Calculated properties

DFT-PBEsol run on wurtzite Al₀.₆₇Sc₀.₃₃N with 8.33% Zn and 8.33% Ti on the cation sublattice, zero stress, one Al₂₄Sc₁₆Ti₄Zn₄N₄₈ special quasirandom structure (SQS), single-domain (remark: the same calculation in r2SCAN+rVV10 missed its lab check; uncertain, as one strain is very soft; functionals disagree widely) finished: piezoelectric charge constant d33 = 82.1 pm/V